monoclinic Cd3Zn2Te5 (Cm, no. 8) was studied in bond-order (force field), where its bulk modulus equals 43 GPa.
A two-dimensional (2D) nanosheet of monoclinic Sn3Pt2S10 (C2/m, no. 12) (2 layers) was studied in r2SCAN+rVV10, where its ionization energy equals 6.60 eV.